DFT results

zinc-blende GaAs in F-43m, Si on As's site next to a vacancy of Ga by HSE06 (remark: Si_As–v_Ga(0) can rearrange into a lower defect; Si_As–v_Ga can rearrange into a lower defect) -> metastable (0/1-) thermodynamic transition level above the valence band edge 0.66 eV, metastable (0/1-) thermodynamic transition level below the conduction band edge 0.69 eV
(210)-oriented Ba2MnUO6 surface in Fm-3m, No. 225, top layer O (out of MnUO4), then Ba2O (out of Ba2O2) and MnUO4, from the bulk band edges by HSE06 -> conduction band minimum below the vacuum level 1.88 eV